First-principles data

According to r2SCAN+rVV10, a neutral S atom on As's site in clean GaAs(111)A-2×2 (1.66 nm² cell) (remark: includes a rearrangement of the surface) has a mean length of the S atom's bonds to the host (in the second atomic layer (a fourfold site)) of 2.51 Å.